DFT results

crystal & system & method & remark & result \\
\hline
water interstitial (H2O or 2 OH) in a-InGaZnO4 (low density, 5.53 g cm⁻³) & at a site beside a void where it rests at charge 0 as two hydroxyls, with O bonded to Ga at 1.87 Å, Zn at 1.94 Å, and O bonded to Zn at 2.02 Å, Zn at 2.02 Å, In at 2.42 Å, Fermi level at the conduction band minimum, against water vapour & HSE06 (relaxed in HSE06) & a learned potential made the glass; not checked against measurements, and a related check on crystals missed; without dispersion; one site in one model; the glass itself moved as HSE06 relaxed it & E^f (q = 0) -1.06 eV \\
interstitial H near the interface of orthorhombic Hf0.5Zr0.5O2(100) on amorphous SiO2 & 2.7 Å into the amorphous SiO2 from interface 2, bonded to 1 O at charge +1, bonded to 1 Si + 1 Zr at charge -1, Fermi level at the VBM of orthorhombic Hf0.5Zr0.5O2, against H2 molecules & HISS & one site in one model; its depth differs with its charge; not checked against measurements & defect formation energy E_f for q = -1 5.28 eV \\
Ti(cyclo[CCHCHCHCH])Cp adsorbed on Si-terminated C54-TiSi2(111) & - & r2SCAN+rVV10//rev-vdW-DF2 & the same calculation in rev-vdW-DF2 missed its lab check & formation energy referenced to solid Ti and gas-phase CH4 and H2 10.13 eV \\
SiClN(CH3)2* on Si-terminated CoSi2(111) & - & RPBE//rev-vdW-DF2 & the same calculation in rev-vdW-DF2 missed its lab check & formation energy referenced to gas-phase CH4, NH3, SiH4, HCl and H2 1.01 eV \\